{"formula": "Nb2W2S5Te3", "sg": "P3m1", "case": "V substituting for Nb (site 2 of 2), 1 in 6", "xc": "r2SCAN", "DOS within ~0.4 eV of EF [states/eV per atom]": 0.267, "maximum site-projected spin moment [Bohr magnetons]": 1.437}
{"formula": "In3Au13", "sg": "P-6m2", "case": "Cd on the In site (site 1 of 2), substituted fraction x = 1/6", "xc": "PBEsol", "DOS within ~0.4 eV of EF [states/eV per atom]": 0.290}
{"formula": "A15 PdV3", "case": "Ca on the vanadium site, substituted fraction x = 1/24", "xc": "r2SCAN", "DOS within ~0.4 eV of EF [states/eV per atom]": 1.166}
{"formula": "In3Pt2Y2", "sg": "C2/m", "case": "neutral Y monovacancy, 28-atom supercell", "xc": "PBEsol", "DOS within ~0.4 eV of EF [states/eV per atom]": 0.578}
{"formula": "Li3LaNb4O12", "sg": "Im-3", "xc": "HSE12", "DOS within ~0.4 eV of EF [states/eV per atom]": 0.145}
{"formula": "Y3MoC3", "sg": "Cmcm", "xc": "r2SCAN+rVV10", "DOS within ~0.4 eV of EF [states/eV per atom]": 0.412}
{"formula": "SnLa6O12", "sg": "R-3", "case": "neutral O monovacancy (next to 1 Sn), 38-atom supercell", "xc": "r2SCAN", "DOS within ~0.4 eV of EF [states/eV per atom]": 0.858}
{"formula": "InTi4N2S", "sg": "P-6m2", "xc": "HSEsol", "DOS within ~0.4 eV of EF [states/eV per atom]": 0.392}
{"formula": "CuPt5", "sg": "P4/mmm", "xc": "r2SCAN+D3(BJ)", "DOS within ~0.4 eV of EF [states/eV per atom]": 1.262}
{"formula": "Zn3AuMg2", "sg": "R-3m", "case": "Pb on the Mg site, 25% Pb-doped", "xc": "PBEsol", "DOS within ~0.4 eV of EF [states/eV per atom]": 0.295}
{"formula": "D019 Fe3Ge", "sg": "P63/mmc", "case": "Ni on the Fe site, 8.33% Ni-doped", "xc": "HSE06", "DOS within ~0.4 eV of EF [states/eV per atom]": 0.334, "spin polarisation in the vicinity of the Fermi level [%]": -24.97, "net magnetic moment of the simulation cell (spin only) [Bohr magnetons]": 32.27, "maximum site-projected spin moment [Bohr magnetons]": 3.104}
{"formula": "Ir7Cr", "sg": "Fm-3m", "case": "Au on the Ir site (next to 12 Ir), substituted fraction x = 1/28", "xc": "r2SCAN", "DOS within ~0.4 eV of EF [states/eV per atom]": 0.761, "spin polarisation in the vicinity of the Fermi level [%]": 17.28, "maximum site-projected spin moment [Bohr magnetons]": 2.721}